- clean Rh(111) surface, surface Rh atom (bonded to H and 9 Rh, and to C of the adsorbate; 0.1 Å above the adsorbate-free surface's top heavy atom; one of 2 alike) beside the adsorbed product of the step Me* → CH2* + H* (earlier: Me is adsorbed alone), adsorption density 1.01 nm⁻²: r2SCAN+rVV10 (remark: the product may have lower forms) rhodium–hydrogen bond length 1.82 Å, smallest bonded Rh–Rh distance 2.67 Å, maximum Rh–Rh bond length 2.77 Å, surface–adsorbate Rh–C bond length 2.01 Å